Computed values

Compound & Symmetry & Case & Functional & Remark & Result \\
\hline
In$_2$CuNi$_5$ & R$\bar{3}$m & - & PET-OMat-S (machine-learned potential) & without LO-TO splitting & ω$_{max}$(Γ) 227 cm-1 \\
PbRu$_2$La$_2$Si & P4mm & - & PET-OMat-S (machine-learned potential) & - & stiffness matrix element C44 8.52 GPa; ν (Hill average) 0.307 \\
CdMgTe$_2$ & Cm & Cm order with 54% unlike pairs & SevenNet-0+D3(BJ) (machine-learned potential) & - & total energy with respect to the Pmc21-ordered phase -0.260 meV atom⁻¹ \\
YScO3 & Pnma & -3% uniaxial strain along [001] & PBEsol & - & onset energy of strong light absorption (abs. coeff. 10/μm) 4.855 eV; reflectivity at 589 nm 15.19 %; real refractive index (589 nm) 2.277; extinction coefficient at 589 nm 0.000; real refractive index (193 nm) 2.534; extinction coefficient at 193 nm 1.247 \\
high tridymite (SiO$_2$) & - & +1.2% shear strain between [1-100] and [0001] & HSE06 & doubtful & m$_h$* (harmonic average over directions) 1.410 m₀ \\
ZnZr$_4$Hf & P4/mmm & - & LDA & - & ΔH$_f$ -0.08 eV per atom \\
GaAlRe$_2$Si$_2$ & I$\bar{4}$m2 & - & PBEsol & - & mean atomic volume 13.5 Å³/atom \\
VWSSe$_3$ & P3m1 & - & rev-vdW-DF2 & - & ρ 7.196 g/cm³; average nearest-neighbor distance ⟨d$_{NN}$⟩ 2.474 Å; unit-cell edge length a 3.288 Å; length of lattice vector c 12.42 Å; mean bond length between the W site and its 6 nearest neighbours 2.500 Å \\
Mg4SSeTe2 & C2/m & - & r²SCAN & - & mean bond length between the Mg site and its 6 nearest neighbours 2.826 Å \\
Pd$_4$TiGe$_3$ & I4/mmm & - & HSE06 & - & mean atomic volume 15.3 Å³/atom \\
Al$_4$PdAg$_3$Mg$_2$ & P1 & +0.8% uniaxial strain along [100] & PET-MAD-S 1.6 (machine-learned potential) & - & mean atomic volume 17.1 Å³/atom \\
SrCa2Cu9 & R-3m & -1% biaxial strain in the (0001) plane & r²SCAN & - & unit-cell edge length a 5.191 Å; length of lattice vector c 25.04 Å; ρ 6.306 g/cm³; average nearest-neighbor distance ⟨d$_{NN}$⟩ 2.641 Å; shortest Ca–X distance (X in the first shell) 3.014 Å; largest Ca–ligand distance in the first coordination shell 3.571 Å \\